First-principles data

We ran r2SCAN+rVV10 on PtInF6 (C2/m) and found that its hole mass (at 13° from c) is 3.9 m_e and its hole mass (at 13° from the normal to the bc plane) is 8.8 m_e.

When Pb2Cu3B4O11 (P2/c) is calculated with DFT (r2SCAN), the hole mass (along b) is 7.2 m_e and the hole mass (at 5° from the normal to the ab plane) is 33 m_e.

We ran DFT (r2SCAN) on InSb4F13 (I-4) and found that its hole mass (in the ab plane) is 13 m_e and its hole mass (along c) is 20 m_e.

We ran r2SCAN+U on MgTi8O16 (P1) and found that its hole mass (at 21° from [1−10]) is 3.7 m_e and its hole mass (at 22° from a) is 4.4 m_e.